Calculated properties

1. α-TiCl3, Cd-on-Ti substitution (Cd_Ti), Cd doping level: 12.5%: PBE+D3(BJ) (remark: doubtful: the average over energy may be far from the value at the Fermi level itself, and can even change the other way) near-Fermi-level density of states (DOS, window half-width ≈ 0.4 eV) 0.502 states/eV per atom, DOS spin polarization near EF 87.96 %
2. Ni3S2 (R32, no. 155), Cl-on-S substitution (Cl_S), 12.5% Cl-doped, under -3% (0001) epitaxial strain: GGA-PBE near-Fermi-level density of states (DOS, window half-width ≈ 0.4 eV) 0.562 states/eV per atom
3. HfAl (P4/mmm, no. 123): GGA-PBE near-Fermi-level density of states (DOS, window half-width ≈ 0.4 eV) 0.725 states/eV per atom
4. HfTi2C3 (P-3m1, no. 164), Na-on-Hf substitution (Na_Hf), 1 of 4 replaced: r²SCAN near-Fermi-level density of states (DOS, window half-width ≈ 0.4 eV) 0.260 states/eV per atom
5. Sn4C3Ge (R3m, no. 160), neutral interstitial C (C_i), 32-atom supercell: r2SCAN+SOC near-Fermi-level density of states (DOS, window half-width ≈ 0.4 eV) 0.144 states/eV per atom
6. cubic Laves phase HfZn2: GGA-PBE (remark: doubtful) near-Fermi-level density of states (DOS, window half-width ≈ 0.4 eV) 0.902 states/eV per atom
7. CdSnSb2 (R3m, no. 160), In-on-Sn substitution (In_Sn), 1 of 7 replaced: r²SCAN near-Fermi-level density of states (DOS, window half-width ≈ 0.4 eV) 0.212 states/eV per atom
8. PdAu2Cu5 (P4/mmm, no. 123), Hg-on-Au substitution (Hg_Au) (next to 12 Cu), Hg doping level: 25%: r²SCAN near-Fermi-level density of states (DOS, window half-width ≈ 0.4 eV) 0.260 states/eV per atom
9. 4H-Ag (P63/mmc, no. 194), substitutional Pb dopant (Pb_Ag) (site 2 of 2), 1 of 36 replaced: GGA-PBEsol near-Fermi-level density of states (DOS, window half-width ≈ 0.4 eV) 0.259 states/eV per atom
10. Ti12BCSi4 (P-62m, no. 189): GGA-PBE near-Fermi-level density of states (DOS, window half-width ≈ 0.4 eV) 0.618 states/eV per atom, mixing enthalpy with respect to P-62m Ti6BSi2 and P-62m Ti6CSi2 -3.268 meV/atom
11. MgPt3N3F3 (Pm, no. 6): LDA near-Fermi-level density of states (DOS, window half-width ≈ 0.4 eV) 0.339 states/eV per atom
12. NbW2CN2 (P3m1, no. 156), Ta-on-Nb substitution (Ta_Nb), 1 of 4 replaced: LDA near-Fermi-level density of states (DOS, window half-width ≈ 0.4 eV) 0.291 states/eV per atom
13. TaNb2N3 (P-6m2), neutral Nb vacancy, 24-atom cell: GGA-PBE near-Fermi-level density of states (DOS, window half-width ≈ 0.4 eV) 0.298 states/eV per atom
14. pyrite CuS2, P-on-S substitution (P_S), 1 of 16 replaced: MS2 near-Fermi-level density of states (DOS, window half-width ≈ 0.4 eV) 0.488 states/eV per atom
15. Ti2CN (R-3m), P substituting for C, 1 in 7: vdW-DF-C09 near-Fermi-level density of states (DOS, window half-width ≈ 0.4 eV) 0.320 states/eV per atom
16. TiIrSi2 (Pmc21, no. 26): r²SCAN near-Fermi-level density of states (DOS, window half-width ≈ 0.4 eV) 0.513 states/eV per atom
17. TaSi4C5 (P3m1, no. 156), N-on-C substitution (N_C) (site 3 of 5), 1 of 20 replaced: r²SCAN near-Fermi-level density of states (DOS, window half-width ≈ 0.4 eV) 0.184 states/eV per atom
18. LaRhAs (I41md, no. 109), Si-on-As substitution (Si_As), Si doping level: 10%: r²SCAN near-Fermi-level density of states (DOS, window half-width ≈ 0.4 eV) 0.548 states/eV per atom
19. W5Ge3 (P63/mcm, no. 193), neutral W-site vacancy (V_W) (8-fold site), 32-atom supercell: r²SCAN near-Fermi-level density of states (DOS, window half-width ≈ 0.4 eV) 0.610 states/eV per atom
20. HfTa2Si6 (C222, no. 21): GGA-PBEsol near-Fermi-level density of states (DOS, window half-width ≈ 0.4 eV) 0.233 states/eV per atom
21. Nb (Im-3m), Zr substituting for Nb, 1 in 32: GGA-PBE near-Fermi-level density of states (DOS, window half-width ≈ 0.4 eV) 1.407 states/eV per atom
22. CuSe2 (Pnnm): GGA-PBE near-Fermi-level density of states (DOS, window half-width ≈ 0.4 eV) 0.457 states/eV per atom
23. Ti3Ta3Al2C4 (P-3m1), neutral C vacancy (site 1 of 2), 48-atom cell: r²SCAN near-Fermi-level density of states (DOS, window half-width ≈ 0.4 eV) 0.357 states/eV per atom
24. SnPtSe4 (P-3m1): PBE+D3(BJ) near-Fermi-level density of states (DOS, window half-width ≈ 0.4 eV) 0.216 states/eV per atom